Computed values

According to r2SCAN, Mn2AlC [R3m] has a real part of the dielectric function at 633 nm of 9.9 and an imaginary part of the dielectric function at 633 nm of 26.

According to r²SCAN shifted to the HSE06 gap, BaPb3Br4F4 [P4mm] has an index of refraction at 589 nm for light polarized perpendicular to the c-axis of 2.19 and a refractive index along the c axis at 589 nm of 2.07.

At the r2SCAN level, Ti3AuC2 MAX phase shows a number of electrons in occupied 3d states per Ti atom of 2.8, an occupied Ti 3d band center relative to the Fermi level of -2.71 eV, a number of electrons in occupied 5d states per Au atom of 9.6, an occupied Au 5d band center relative to the Fermi level of -4.74 eV, a number of electrons in occupied 2p states per C atom of 3.4 and an occupied C 2p band center relative to the Fermi level of -3.35 eV.

At the r2SCAN level, dhcp Al [P63/mmc] shows an Al 3p projected DOS at the Fermi level (states/eV per Al atom) of 0.24.